Simulation summary

Calculations on the reaction O-SiMeCl2* + NH3 → O-SiMeCl(NH2)* + HCl (co-reactant's ligand exchange; following O-H* + SiMeCl3 → O-SiMeCl2* + HCl; the grafted Si is bonded to one O of the surface) on α-cristobalite SiO2(101) with 4.9 single silanols per nm² (1.63 nm² cell) with rev-vdW-DF2//r²SCAN+rVV10 (remark: not checked against measurements) yield an adsorption energy before reaction (negative if bound) of -0.74 eV, a reaction energy (from the separated reactants to the separated products) of 0.14 eV, a reaction energy (from the separated reactants to the separated products, at the best site found) of 0.09 eV, a reaction energy (from the separated reactants to the adsorbed products, before desorption) of -0.30 eV and a desorption energy of the gaseous product of 0.44 eV.

Calculations on H_i-Ga_Sn in cassiterite (SnO2) (charge 0, Cs symmetry, local vibrational mode: the highest of 4, mainly a stretch of O-H) with r2SCAN yield a harmonic wavenumber of 3450 cm-1, a harmonic wavenumber (D in place of the defect's H) of 2511 cm-1 and a harmonic wavenumber (¹⁸O in place of ¹⁶O at an O 0.98 Å from the defect's H) of 3439 cm-1.